DFT results

crystal  symmetry  case  functional  remark  result
AlN(10-10), with one NH2 on each top Al and one H on each top N  -  Cl atom (in Cl3Hf; bonded to Hf; accepting an H bond from N; one of 3 alike) of the adsorbed product of the step N-H* + HfCl4 → N-HfCl3* + HCl, coverage 1.08 per nm²  r2SCAN ΔSCF on r2SCAN+rVV10 geometries  not checked against measurements; the product may have lower forms  Cl 2p3/2 XPS chemical shift referenced to the Cl atom bonded to Hf in the free HfCl4 molecule -3.38 eV; Cl 2p3/2 CLS in the initial-state approximation, relative to Cl bonded to Hf in isolated HfCl4 molecules -2.28 eV; final-state component ΔE_final of the Cl 2p3/2 shift from Cl bonded to Hf in HfCl4 gas -1.10 eV
zinc blende cadmium monosulfide  -  B_i, with the pure elements as reservoirs  rev-vdW-DF2 with HSE06 band edges  a lower state may be missing; an unsure finite-size correction; not checked against measurements  midgap formation energy 1.97 eV; lowest-formation-energy charge state at midgap 3 e
surface dissociation step CH2OH* + * → CHOH* + H* on Co/Si-terminated CoSi(100)  -  -  optB88-vdW//rev-vdW-DF2  not checked against measurements  energy of reaction with all species adsorbed separately 0.32 eV
amorphous In-Ga-O with In:Ga = 3:1  -  O atom (bonded to 3 In and 1 Ga; 3.06 Å from the defect) at an O vacancy holding two H (charge +2; as one H on metal and a hydroxyl; the missing O was bonded to 1 In and 2 Ga; nearest metals Ga at 1.7 Å, Ga at 2.2 Å, In at 2.4 Å, In at 3.2 Å and Ga at 3.4 Å)  LAK on r2SCAN geometries  such values missed their lab check; a learned potential made the glass; includes a lasting rearrangement of the glass  ¹⁷O quadrupolar coupling constant C_Q 1.17 MHz
a-InGaZnO (In:Ga:Zn = 2:1:1)  -  O atom (neighbours Ga at 2.04 Å (which has 5 O), In at 2.16 Å (4 O), In at 2.17 Å (7 O), In at 2.32 Å (6 O); 2.62 Å from the defect) at an O vacancy (charge +1; the missing O was bonded to 3 In and 1 Zn; nearest metals In at 1.9 Å, Zn at 2.2 Å, In at 2.3 Å, In at 2.4 Å and Ga at 3.3 Å)  LAK on r2SCAN geometries  not checked against measurements; a learned potential made the glass; this form is never the stable one in HSE06  oxygen-17 isotropic hyperfine coupling (HFC) -83.0 MHz; smallest-magnitude principal value of the ¹⁷O hyperfine tensor -66.0 MHz; intermediate-magnitude ¹⁷O A-tensor principal component -67.0 MHz; largest-magnitude principal value of the ¹⁷O hyperfine tensor -117 MHz
an extra Na atom in silicon-rich hydrogenated amorphous silicon nitride (SiN:H) with 13% H  -  mean over cells' lowest sites  HSE06 on r2SCAN geometries  not checked against measurements; the glass is a bond-switching model; charge or spin leaves the guest in some cells  charge-state transition level (+/0) referenced to the VBM 2.43 eV
Pd5ZnP  P4/mmm, tetragonal  r2SCAN structure  r2SCAN+SOC + Boltzmann transport with a constant mean free path  the same calculation in r2SCAN missed its lab check  ordinary Hall effect (OHE) coefficient in a weak a-axis magnetic field at 295 K (negative for electrons) 3.75 ×10⁻¹⁰ m³/C; 295 K low-field ordinary Hall coefficient (B along c, electrons negative, holes positive) -0.561 ×10⁻¹⁰ m³/C; directionally averaged low-field Hall coefficient R_0 at T = 295 K 2.31 ×10⁻¹⁰ m³/C
Co(0001) (one adatom)  -  reaction Co(CO)* → Co(CO)(g) at the added Co atom (originally bonded to 3 Co), 1.31 nm² cell  RPBE//r2SCAN+rVV10  not checked against measurements; a state may be metastable  etch product desorption energy 2.82 eV
monoclinic ZrO2  P21/c  C on O's site next to a vacancy of O, charge -1, spin 1/2, on the O site with 4 Zr at a mean 2.21 Å and the O site with 3 Zr at a mean 2.09 Å, about C1 symmetry, nucleus: Zr with 6 O at 2.04 to 2.28 Å, with the most spin  PBEsol on HSE06 geometries  hardly checked against measurements for such a metal; the orbital term is left out, and may be large; the isotropic part lacks core polarization  ⁹¹Zr anisotropic hyperfine coupling constant b (A∥ = a + 2b) -14.6 MHz
[CoF(OH)(H2O)4]+ in aqueous media  -  octahedral, singlet  ωB97M-V/SMD//B3LYP-D4 with no outer waters  -  IAO charge on Co 1.51 e; Knizia IAO charge on the ligated F atom -0.69 e; average IAO charge per water ligand 0.18 e; IAO charge on the hydroxide ligand -0.55 e; q_IAO(most positive H) 0.447 e
isolated system of one neutral fluorine atom and one neutral tungsten atom  -  lowest electronic state found, head-on collision, by centre-of-mass energy  scalar-relativistic PBE0  not checked against measurements; lacks spin-orbit coupling, which matters here  distance of closest approach r_0 at E = 1 eV 1.422 angstrom; distance of closest approach r_0 at E = 3 eV 1.375 angstrom; distance of closest approach r_0 at E = 10 eV 1.264 angstrom; distance of closest approach r_0 at E = 30 eV 1.106 angstrom; distance of closest approach r_0 at E = 100 eV 0.891 angstrom
Rh(C2H4)/Rh(111)  -  -  RPBE//rev-vdW-DF2  the same calculation in rev-vdW-DF2 missed its lab check  formation energy, ΔE_form, using solid Rh, CH4 gas and H2 gas as references 2.67 eV
aqueous [Pb(NH3)2(H2O)2]²⁺  -  distorted seesaw, singlet  ωB97M-V/SMD//B3LYP-D4 with no outer waters  -  IAO charge on Pb 1.30 e; average intrinsic atomic orbital (IAO) charge per ammonia ligand 0.23 e; average IAO charge per water ligand 0.11 e; q_IAO(most positive H) 0.427 e
pristine Ru(0001) surface  -  etch step NF3(g) → F (on 2 Ru) + 2 F (each on 3 Ru) + N (on 1 Ru) (NF3 breaking its N-F bond), 1.01 nm² cell  RPBE//r2SCAN+rVV10  not checked against measurements  energy barrier from the adsorbed state -0.01 eV; relative energy of the transition state, with the separated reactants as zero 0.24 eV; reverse activation barrier, E_a,rev 5.90 eV; overall energy barrier (largest energy rise from any state to any later state) 0.25 eV
molecule of O2 occupying an interstice of a low-density amorphous InGaZnO4 network (mass density 4.75 g/cm³)  -  at a site beside a void where it rests at charge 0 as a triplet O2 molecule, with O bonded to no metal, and O bonded to no metal, Fermi level at the conduction band minimum, against O2 gas  HSE06 (relaxed in HSE06)  a learned potential made the glass; not checked against measurements, and a related check on crystals missed; without dispersion; one site in one model  formation energy in charge state -1 -0.41 eV
baddeleyite-type hafnium(IV) oxide  -  O_i-O_i pair, charge -1, spin 1/2, about C1 symmetry, nucleus: O with 2 O at 2.01 to 2.27 Å and 3 Hf at 2.09 to 2.36 Å, part of the defect and with the most spin  HSE06  this charge is never the stable one  p contribution to the site's PAW-sphere spin magnetisation 0.492 electrons